r²SCAN+rVV10 gives NaBaP [P-62m] (gap: HSE06, wavelength: 589, thickness: 500) a theoretical EP at the smallest direct gap of 0.83 eV.

r²SCAN gives KNH2 [P21/m] (gap: G0W0, wavelength: 589, thickness: 500) a theoretical EP at the smallest direct gap of 1.48 eV.

r²SCAN gives KZnP [P63/mmc] (gap: HSE06, wavelength: 589, thickness: 500) a theoretical EP at the smallest direct gap of 6.16 eV.

r²SCAN gives Ba3TaVO8 [P-3] (gap: HSE06, wavelength: 589, thickness: 500) a theoretical EP at the smallest direct gap of 0.00 eV.

r²SCAN predicts that Ga2B3P5O20 [C2] (gap: HSE06, wavelength: 589, thickness: 500) has a theoretical EP at the smallest direct gap of 0.08 eV.

r²SCAN predicts that YTeI [Pmmn] (gap: HSE06, wavelength: 589, thickness: 500) has a theoretical EP at the smallest direct gap of 0.00 eV.

r²SCAN+rVV10 gives Cs2SnI2Br4 [I4/mmm] (gap: G0W0, wavelength: 450, thickness: 500) a theoretical EP at the smallest direct gap of 0.00 eV.

r²SCAN gives BaLuF5 [P4/nbm] (gap: HSE06, wavelength: 589, thickness: 500) a theoretical EP at the smallest direct gap of 0.00 eV.

r²SCAN+rVV10 gives Na2SrSe2 [P-3m1] (gap: G0W0, wavelength: 589, thickness: 500) a theoretical EP at the smallest direct gap of 9.37 eV.

r²SCAN gives ZrSnCl6 [P-31c] (gap: HSE06, wavelength: 589, thickness: 500) a theoretical EP at the smallest direct gap of 1.29 eV.

r²SCAN+rVV10 predicts that Cs5Bi3B2S10 [P2/m] (gap: HSE06, wavelength: 589, thickness: 500) has a theoretical EP at the smallest direct gap of 0.43 eV.

r²SCAN gives HfO2 [P42/nmc] (gap: HSE06, wavelength: 589, thickness: 500) a theoretical EP at the smallest direct gap of 2.75 eV.